Simulation summary

| compound | case | theory | remark | result |
|---|---|---|---|---|
| a shorted capacitor of wurtzite GaN (0001) between Ru(0001) electrodes | 8 cation planes thick, hcp Ru strained to fit the film, abrupt single-domain model, at the interface that the polarization points toward | r²SCAN+rVV10 | not checked against measurements; the film reconstructed here | area-normalised count of contacts from film gallium to electrode ruthenium 22.8 per nm²; minimum distance between Ga in the film and Ru in the electrode 2.54 angstrom; mean contact distance between the film's gallium and the electrode's ruthenium atoms 2.80 angstrom |
| In in place of one Rh atom 0.5 Å below the Si-terminated MnP-type RhSi(011) surface | axes b < a < c, In relaxes off the site | RPBE on rescaled rev-vdW-DF2 geometries | the same calculation in rev-vdW-DF2 missed its lab check on pure metals | substitution energy E_sub with InH3 gas minus 3/2 H2 as the In reservoir and solid Rh as the Rh reservoir -0.28 eV |
| gaseous As(OH)3 | name: trihydroxyarsine | ωB97M-V//ωB97X-D3(BJ) | not checked against measurements | vertical ionization potential 10.70 eV; ionization energy (adiabatic) 9.80 eV; EA_ad (anion is a loosely bound fragment complex) 0.31 eV; E(neutral) − E(anion) at the optimised anion geometry (weakly bound fragments) 1.54 eV |
| amorphous Si2N2O with 1.7 NH2, 3.4 OH and 3.4 NH per nm² | reaction O-H* + MoO2Cl2 → O-MoO2Cl* + HCl at a full inhibitor layer of (dimethylamino)trimethylsilane (bound by SiMe3(NMe2) + H* → SiC3H9* + C2H7N; 2.5 per nm²), 1.18 nm² cell, gas at 10 Pa | transition-state theory on r²SCAN+rVV10 | not checked against measurements; its edge-sharing tetrahedra may be unusually reactive; one patch of a glass that a learned potential made; the slab has a lower form; with estimated vibrations | Arrhenius parameter Ea for the rate constant from the adsorbed state at 400 °C 1.19 eV; lg(A/s⁻¹) for the forward reaction of the adsorbed reactant, T = 400 °C 11.1; log10 of the first-order rate constant for reaction of the adsorbed species, in s⁻¹, at 400 °C 2.2; common logarithm of the rate coefficient for the reverse process (per second) at 400 °C 12.0; log10 of the probability of reaction per gas-surface collision at 400 °C -11.9 |